Computed values

amorphous SiO2 with an OH coverage of 4.1 nm⁻², etch step (*O)SiF3 + HCl(g) → *OH + SiClF3(g) (HCl breaking the last Si-O back bond; once the site has reacted with 2 HF), initial first coordination shell of one Si: F at 1.56, 1.57, 1.57 Å and O at 1.60 Å, in-plane cell area 1.45 nm² by r2SCAN+rVV10 (remark: not checked against measurements; a better way to the gas may need less; one patch of a glass that a learned potential made; one site of one small amorphous model; the surface is metastable, as it has a lower form) => energy to desorb the gaseous product 0.42 eV
hydroxylated (0001) surface of α-Al2O3 with a bridging OH density of 15.3 nm⁻², reaction O-H* + RuCp2 → O-Ru(C5H5)* + CpH (first ligand exchange), 1.37 nm² simulation cell by ωB97M-V//r2SCAN+rVV10 (remark: not checked against measurements; includes a rearrangement after desorption) => desorption energy of the volatile product -0.97 eV